HSEsol+SOC predicts that a film with its surfaces parallel to the (100) planes of Sr4Sb2N (approximately 10 Å thick, indexed in the ordered unit cell, with P on the outermost Sb sites) has a calculated bandgap of 0.00 eV.
DFT (r2SCAN) predicts that a neutral vacancy on the silicon sublattice (VSi) in monoclinic ordered Ge0.875Si0.125 (P2_1/m, No. 11) (64 atoms per supercell) has an average outward displacement of the defect's nearest neighbors of -0.554 Å and a largest displacement of a host atom of 2.153 Å.
MVS predicts that the (100) surface of YTi2Ir2 (I4/mmm) (6.3 Å film) has a WF of 3.88 eV.
DFT (r2SCAN) gives iron on the palladium site (FePd) (site 1 of 3) in monoclinic Pd3Ni (C2/m, No. 12) (on 1 of 24 sublattice sites) (remark: doubtful: it includes the strain energy of another functional's geometry) a substitutional energy of -0.85 eV.
DFT (r2SCAN) predicts that the (100) surface of IrBiSe (P21/c) (12.7 Å film) has an ionisation energy of 4.47 eV.
DFT (r2SCAN) gives hafnium on the titanium site (HfTi) (site 2 of 3) in rhombohedral Ta4Ti3C7 (R3m, No. 160) (11.1% Hf doping) an a-axis length of 3.132 Å, a cell parameter along the c axis of 53.56 Å, an average bond length at the dopant site (6 nearest neighbors) of 2.249 Å and a ΔV_atom/V_atom of 1.022 %.
B3LYP gives trigonal ordered Hf0.2Ti0.8S2 (P-3m1, No. 164) a calculated largest gap near E_F of 1.221 eV and a calculated highest occupied to lowest unoccupied eigenvalue gap of 1.221 eV.
HLE16 gives a monoclinic TlNbOF4(100) slab (C2, No. 5) (9.3 Å thin film) a CBM depth below vacuum of 6.15 eV.